CdHgZn2Te4 (space group No. 82) by HISS → computed bandgap 1.68 eV
tetragonal BaO2 (space group I4/mmm), +1.2% shear strain between [001] and [110] by hybrid DFT (HSE06) → computed bandgap 3.85 eV
FrCs3Br4 (space group Cmmm), -2.25% biaxial strain in the (010) plane, other dimensions held by hybrid DFT (HSE06) → computed bandgap 5.40 eV
Ga2Al5P4Sb3 (space group No. 160) by hybrid DFT (HSE06) → computed bandgap 0.51 eV
InSb3Se4Te2 (space group No. 160), on the lattice of BiSb3Se4Te2 by rVV10 → computed bandgap 0.19 eV
Ga7NP3As3 (space group No. 160) by HSEsol → computed bandgap 0.00 eV
CaGe2Te3 (space group No. 71) by DFT (r2SCAN) → computed bandgap 0.88 eV
ZrNbMoN3 (space group No. 164) by MS-PBEl → computed bandgap 0.00 eV
In2S3 (space group No. 12) by hybrid DFT (HSE06) → computed bandgap 1.86 eV [expt.: In2S3 (I41/amd): band gap = 2.1 eV]
Mg2GaBiO6 (space group No. 146), -4.5% biaxial strain in the (10-10) plane, other dimensions held by QSGW → computed bandgap 4.53 eV
KNbO3 (space group No. 38), +3.38% shear strain between [001] and [100] by hybrid DFT (HSE06) → computed bandgap 3.55 eV
CsCl2 (space group C2/m), on the lattice of CsBr2 by hybrid DFT (HSE06) → computed bandgap 3.81 eV
Ca4Pt (space group Pm-3m) by HISS → computed bandgap 0.00 eV
RbLiGeF6 (space group No. 149), +1.2% shear strain between [0001] and [1-100] by hybrid DFT (HSE06) → computed bandgap 8.71 eV
KHBr2 (space group No. 166), on the lattice of KHCl2 by hybrid DFT (HSE06) → computed bandgap 5.85 eV
KHSe (space group No. 107) by HSEsol → computed bandgap 3.28 eV